Task: estimate the r²SCAN ΔSCF on r²SCAN+rVV10 geometries result for a Ti atom (in C6H18N3Ti; bonded to 3 N, and to O of the surface) of the adsorbed product of the step O-H* + Ti(NMe2)4 → O-Ti(NMe2)3* + HNMe2 on hydroxylated bixbyite Y$_2$O$_3$(111) surface with 3.1 bridging OH groups per nm² (at a coverage of 0.52/nm²) (remark: not checked against measurements; the product may have lower forms; less sure for a transition metal in a compound).
Answer: initial-state part of the Ti 2p3/2 shift (relative to Ti bonded to 4 N in gaseous Ti(NMe2)4) 0.27 eV